First-principles data

Calculations on a Zn atom (neighbours O at 2.00, 2.01, 2.03, 2.03 and 2.17 Å; nearest metal In at 3.04 Å; 2.41 Å from the defect) at interstitial H (charge +1; as a hydroxyl; nearest metals Zn at 2.3 Å, Zn at 2.4 Å, Zn at 2.5 Å, In at 2.5 Å and In at 2.7 Å) in amorphous-phase InGaZnO₄ with r²SCAN (remark: not checked against measurements; a learned potential made the glass; without the cell's charged background, about 0.2 eV higher per unit of positive charge; with the core hole its sign may differ) yield a ΔEB(Zn 1s, initial state) with respect to the pristine-film Zn average of -0.21 eV and a change in the atom's initial-state Zn 1s binding energy on introducing the defect of 0.24 eV.